crystal	space group	case	functional	remark	E$_{vac}$ − E$_{CBM}$ [eV]
WMo$_2$S$_6$	Cm, monoclinic	two-dimensional (2D) nanosheet, 2-layer-thick film	DFT (LDA)	doubtful	4.63
Sc$_2$S$_3$(010) slab	C2/c, monoclinic	thickness t = 16.3 Å	r2SCAN+D3(BJ)	-	4.35
CaZnTeO$_5$(010) slab	C2/c, monoclinic	thickness t = 9.2 Å	DFT-PBEsol	-	4.59
Pb$_5$S$_3$Se$_2$(100) slab	C2/m, monoclinic	thickness t = 12.2 Å	HSEsol+SOC	-	4.17
Y$_2$ScN$_3$(010) slab	Immm, orthorhombic	thickness t = 4.8 Å	r2SCAN+SOC	-	2.07
Ge3Si2C	P3m1	(11-20) surface, 9.3 Å film	DFT-r2SCAN	-	4.61
MgPbSe$_2$(100) slab	C2/m, monoclinic	thickness t = 16.2 Å	DFT-r2SCAN	-	3.21
SrYSe$_2$F(100) slab	P4/nmm, tetragonal	thickness t = 6.1 Å	HISS	-	4.85
Sr$_2$Sb$_2$Te(100) slab	I4/mmm, tetragonal	thickness t = 4.3 Å	r2SCAN+SOC	-	3.14
SrPbSe2	P4/mmm	(110) surface, 15.4 Å film	DFT (LDA)	-	3.69
CaAl$_2$Se$_4$	-	film with its surfaces parallel to the (100) planes, with a thickness of about 7 Å, orientation given in the ordered crystal's own axes	DFT-PBEsol	-	3.26
Cs$_2$AuH$_5$(100) slab	I4mm, tetragonal	thickness t = 15.5 Å	HSEsol	-	1.39